First-principles data

Task: estimate the SevenNet-l3i5+D3(BJ) (machine-learned potential) result for ordered SrHf$_{0.5}$Ti$_{0.5}$O$_{3}$ (space group Pmm2).
Answer: formation energy -3.33 eV per atom

Task: estimate the r2SCAN result for orthorhombic Cu$_{3}$LaBa$_{2}$O$_{7}$.
Answer: volume 13.8 Å³ per atom

Q: What does PBE give for RhTbSi$_{3}$ (space group I4mm) (+0.75% (001) biaxial strain)?
A: The magnetic moment is 1.16 μB per atom.

Task: estimate the PET-OMat-S+D3(BJ) (machine-learned potential) result for ordered Sc$_{0.75}$Ga$_{0.25}$N (space group R$\bar{3}$m) (+1.5% strain applied along the [11$\bar{2}$0] axis).
Answer: volume 10.9 Å³ per atom